{"formula": "RhIrFeV", "sg": "I-4m2, tetragonal", "case": "Ni at the Fe position (Ni(Fe)), on 1 of 8 sublattice sites", "xc": "r2SCAN", "remark": "doubtful", "electronic density of states near the Fermi level (within about 0.4 eV) [states/eV per atom]": 0.766, "spin polarisation in the vicinity of the Fermi level [%]": -1.27, "total spin magnetic moment of the cell [μ_B]": 3.048, "maximum atom-resolved spin moment [μ_B]": 3.147}
{"formula": "In2CuAu8", "sg": "Immm, orthorhombic", "xc": "mBEEF", "electronic density of states near the Fermi level (within about 0.4 eV) [states/eV per atom]": 0.315}